Simulation summary

HSE06 gives the (100) surface of Ca2MgPt2 (space group Immm) (4.3 Å film) a calculated VBM–CBM gap of 0.00 eV. HSE06 predicts that the (010) surface of RbCl2F (space group Cm) (11.5 Å film) has a surface formation energy of 0.10 J/m^2. GGA-PBEsol gives Y2Sc4P2As3Sb (space group Cm) a formation enthalpy of -1.39 eV/atom. BEEF-vdW gives SrAuAs (space group I41md) a density of states within about 0.2 eV of the Fermi energy of 0.242 states/eV per atom. r²SCAN predicts that TaCu2Al (space group P4mm) has a density of states within about 0.4 eV of the Fermi energy of 0.356 states/eV per atom. r²SCAN gives a neutral sulfur monovacancy (next to 2 Cd and 4 Sn) in Cd4SnS5 (space group I4/mmm) (50-atom supercell) a density of states within about 0.4 eV of the Fermi energy of 0.101 states/eV per atom. r²SCAN predicts that FeRhPd (space group P4/nmm) has a magnetization M of 1.22 μB/atom. DD-r2SCANH+SOC gives Ga2Al3P4Sb (space group Imm2) a calculated largest energy gap near the Fermi level of 1.468 eV and a calculated HOMO-LUMO gap of 1.468 eV. HISS predicts that a Cd4MnS4Se(100) slab (space group I-4) (18.3 Å thick) has a conduction band minimum below the vacuum level of 4.53 eV. HSE06 gives the (100) surface of Mg5S4Se (space group I4/mmm) (7.4 Å film) a calculated VBM–CBM gap of 2.08 eV. HSE06 predicts that molybdenum-site tantalum in vanadyl molybdate (VMoO5) (space group P4/n) (1 out of 4) has a density of states within about 0.4 eV of the Fermi energy of 0.118 states/eV per atom, a spin polarization P close to the Fermi level of 100 %, a total spin moment per cell of 3 Bohr magnetons and a largest on-site spin moment of 0.572 Bohr magnetons. r²SCAN gives a neutral As-on-P antisite (next to 4 Al) in In2Al3P2As3 (space group Imm2) (30-atom cell, from the pure elements) a formation enthalpy of 0.14 eV. r2SCAN+SOC gives a neutral hafnium monovacancy (site 1 of 2) in Hf2Zr2MoC5 (space group R3m) (30-atom supercell) (remark: doubtful: the cells may differ in a second way, such as a distortion that only some of them made, so their differences needn't come from the stated change) a density of states within about 0.4 eV of the Fermi energy of 0.350 states/eV per atom. r²SCAN gives Nb substituting for Ni in Ni (space group Fm-3m) (1 in 27) a ΔE_sub of -0.44 eV. HSE06 predicts that SiSnBi (space group Cm) has a cell volume per atom of 25.5 Å3/atom. LDA predicts that a FeCoAl2(110) slab (space group Fm-3m) (10.0 Å thick) has a WF of 5.02 eV.